Simulation summary

Calculations on a Si vacancy with added H near the interface of SiO2 on the polar faces of 4H-SiC (0.7 Å into the 4H-SiC from interface 1, the Si face, (0001), of 4H-SiC against SiO2) with DFT (r2SCAN) (remark: one site in one model; a broken-symmetry spin state; the same calculation in HSE06 missed its lab check) yield a transition level above valence band of 4H-SiC (-1/-2) of 1.48 eV.
With TASK, we obtain for V_Si near the interface of Al2O3 on the 4H polytype of SiC, (0001) face (5.9 Å into the 4H-SiC from interface 1, the Si face, (0001), of 4H-SiC against Al2O3, at a site bonded to 4 C) (remark: one site in one model; the same calculation in HSE06 missed its lab check) a transition level above valence band of 4H-SiC (-1/-2) of 1.98 eV, a transition level above valence band of 4H-SiC (-2/-3) of 2.32 eV and a transition level above valence band of 4H-SiC (-3/-4) of 2.83 eV.